Calculated properties

1. N diffusion along the coincidence interface of Ru(0001) with N-terminated TiN(111), matched at 16:13 surface cells, rotated by 13.9°, TiN strained by 0.3% and 0.3%: GGA-PBEsol (remark: the same calculation in r2SCAN missed its lab check; an idealized interface; some host atoms leave their sites in the lowest form) Q along [2-1-10] (formation + migration) 1.80 eV, Q along [01-10] (formation + migration) 1.80 eV, activation energy difference relative to bulk diffusion, along the easiest direction 0.74 eV, activation enthalpy of s·δ·Dgb relative to volume diffusion, lowest-energy direction -0.21 eV